- tetragonal hafnium tungsten oxide (Hf3WO8) (P-4m2): DFT-PBEsol V/N 10.6 A^3/atom
- tetragonal PdAuPb4 intermetallic (I422), under biaxial strain of -1.2% in the (001) plane: PET-MAD-S 1.6 (machine-learned potential) V/N 24.7 A^3/atom